Computed values

At the HSE03 level, AlInB10As12 (space group Cm, #8) (remark: doubtful: it includes the strain energy of another functional's geometry) shows a mixing energy relative to AlB5As6 and InB5As6 in the Pm structure of 0.981 meV atom⁻¹.